Computed values

4H-silicon carbide, boron-chlorine pair (BSi–ClC), 4H polytype, charge +1, C1 symmetry, atom: the defect's B, with 3 C as neighbours | DFT-r2SCAN | on-site force constant (stiffest axis, with all other atoms held): 22.4 eV/Å² | on-site force constant (middle axis, with all other atoms held): 21.4 eV/Å² | on-site force constant (softest axis, with all other atoms held): 12.7 eV/Å²
cubic yttria, hafnium-silicon pair (HfY–SiY), charge -2, C1 symmetry, atom: the defect's Si, with 2 O and 1 Y as neighbours | DFT-r2SCAN | on-site force constant (stiffest axis, with all other atoms held): 18.3 eV/Å² | on-site force constant (middle axis, with all other atoms held): 14.1 eV/Å² | on-site force constant (softest axis, with all other atoms held): 5.07 eV/Å²